First-principles data

gaseous GeMe2(NH2) (name: amidodimethylgermanium) was studied in ωB97M-V//ωB97X-D3(BJ), where its Ge 4p share of the extra electron's orbital in the relaxed anion equals 53 %, its Ge 4s share of the extra electron's orbital in the relaxed anion equals 21 %, its C 2p share of the extra electron's orbital in the relaxed anion equals 10 %, its H 1s share of the extra electron's orbital in the relaxed anion equals 8 % and its root-mean-square radius of the extra electron's orbital in the relaxed anion equals 2.0 Å.

Within ωB97M-V//ωB97X-D3(BJ), gaseous GeHFCl (name: chlorofluorogermyl radical) is found to have a Ge 4p share of the extra electron's orbital in the relaxed anion of 40 %, a Ge 4s share of the extra electron's orbital in the relaxed anion of 22 %, a H 1s share of the extra electron's orbital in the relaxed anion of 15 %, a Cl 3p share of the extra electron's orbital in the relaxed anion of 14 %, a F 2p share of the extra electron's orbital in the relaxed anion of 7 % and a root-mean-square radius of the extra electron's orbital in the relaxed anion of 1.9 Å.

Within ωB97M-V//ωB97X-D3(BJ), gaseous GeMe(OH) (name: hydroxo(methyl)germanium) is found to have a Ge 4p share of the extra electron's orbital in the relaxed anion of 87 %, a O 2p share of the extra electron's orbital in the relaxed anion of 7 % and a root-mean-square radius of the extra electron's orbital in the relaxed anion of 2.2 Å.

Within ωB97M-V//ωB97X-D3(BJ), gaseous GeI2 (name: diiodogermylene) is found to have a Ge 4p share of the extra electron's orbital in the relaxed anion of 82 %, a I 5p share of the extra electron's orbital in the relaxed anion of 15 % and a root-mean-square radius of the extra electron's orbital in the relaxed anion of 2.1 Å.

gaseous GeH3(OH) (name: hydroxygermane) was studied in ωB97M-V//ωB97X-D3(BJ) (remark: the ion is at best metastable), where its Ge 4p share of the extra electron's orbital in the relaxed anion equals 48 %, its O 2p share of the extra electron's orbital in the relaxed anion equals 15 %, its H 1s share of the extra electron's orbital in the relaxed anion equals 14 %, its Ge 4s share of the extra electron's orbital in the relaxed anion equals 14 %, its share of the extra electron's orbital in the relaxed anion that lies outside the free atoms' occupied shells equals 7 % and its root-mean-square radius of the extra electron's orbital in the relaxed anion equals 2.3 Å.

Within ωB97M-V//ωB97X-D3(BJ), gaseous GeFCl (name: chlorofluorogermylene) is found to have a Ge 4p share of the extra electron's orbital in the relaxed anion of 87 %, a Cl 3p share of the extra electron's orbital in the relaxed anion of 6 %, a F 2p share of the extra electron's orbital in the relaxed anion of 4 % and a root-mean-square radius of the extra electron's orbital in the relaxed anion of 2.0 Å.

Within ωB97M-V//ωB97X-D3(BJ), gaseous GeEtCl2 (name: dichloro(ethyl)germanium) is found to have a Ge 4p share of the extra electron's orbital in the relaxed anion of 37 %, a Ge 4s share of the extra electron's orbital in the relaxed anion of 20 %, a Cl 3p share of the extra electron's orbital in the relaxed anion of 18 %, a C 2p share of the extra electron's orbital in the relaxed anion of 17 % and a root-mean-square radius of the extra electron's orbital in the relaxed anion of 2.0 Å.

Within ωB97M-V//ωB97X-D3(BJ), gaseous GeO (name: germanium monoxide) is found to have a Ge 4p share of the extra electron's orbital in the relaxed anion of 77 %, a O 2p share of the extra electron's orbital in the relaxed anion of 15 %, a share of the extra electron's orbital in the relaxed anion that lies outside the free atoms' occupied shells of 8 % and a root-mean-square radius of the extra electron's orbital in the relaxed anion of 2.4 Å.